NaLiTaNbO6 (R3, rhombohedral) by SevenNet-l3i5 (machine-learned potential) -> B0 89 GPa
In2GaAsSb2 (Pm) by PET-MAD-S 1.6 (machine-learned potential) -> B0 48 GPa
Zn6Se5Te (P3m1, trigonal) by PBE -> B0 53 GPa
GaBP2 (P-4m2, tetragonal) by SevenNet-0 (machine-learned potential) -> B0 98 GPa
InBAsP (Pmn21) by PBEsol -> B0 90 GPa
hexagonal ZnTe (P6_3mc, hexagonal) by LDA -> B0 50 GPa; vs lab value: ZnTe (zincblende, F-43m): bulk modulus 51 GPa
CaCdBr4 (C2/m, monoclinic), lattice parameters set to CaCdCl4 values by PBEsol+D3 -> B0 66 GPa
MgZnSi2O6 (R3, rhombohedral) by MACE-MPA-0 (machine-learned potential) -> B0 179 GPa
Al2ZrO5 (Cmcm, orthorhombic) by MACE-MPA-0 (machine-learned potential) -> B0 153 GPa
InGaTe2 (P4/mmm) by PBEsol -> B0 51 GPa
Mn2Ni4HgSi (R-3m, rhombohedral) by SevenNet-l3i5 (machine-learned potential) -> B0 70 GPa
TiWMoAl (F-43m) by EAM (force field) -> B0 161 GPa
Mg10Al3Sn (Cm, monoclinic) by PET-MAD-S 1.6 (machine-learned potential) -> B0 46 GPa
ordered Cd0.5Hg0.5Br2 (P-4m2, tetragonal) by LDA -> B0 20 GPa
Mg4SSeTe2 (P3m1, trigonal) by PET-OMat-S (machine-learned potential) -> B0 40 GPa
CsCl-type AuY by PBEsol -> B0 96 GPa